monoclinic BeKSbSe3 (No. 11)
functional: r²SCAN+rVV10
mean Bader charge on potassium atoms: 0.81 e
mean Bader charge on beryllium atoms: 1.63 e
mean Bader charge on antimony atoms: 1.08 e
mean Bader charge on selenium atoms: -1.17 e

tetragonal Ag2CaF8 (No. 124)
functional: r²SCAN shifted to the HSE06 gap
long-wavelength limit of the optical refractive index n∞: 1.68
high-frequency dielectric constant: 2.84
n(589 nm): 1.73
static electronic birefringence: 0.145
birefringence value (Δn) at λ = 589 nm: 0.163
Abbe coefficient: 21

orthorhombic Ru3Er2Ge5 (No. 72)
functional: r2SCAN meta-GGA
ħω_p: 1.48 eV
Fermi-surface rms average of vF: 3.43 ×10⁵ m/s
figure of merit ρ0λ: 83.0 ×10⁻¹⁶ Ω m²
lowest free-carrier plasma energy: 0.78 eV
plasma frequency along the direction where it is highest: 1.97 eV
ρλ product along the best axis: 50.8 ×10⁻¹⁶ Ω m²

Zr(SO4)2 (Pnma)
functional: HSE06 hybrid DFT
calculated VBM–CBM gap: 5.49 eV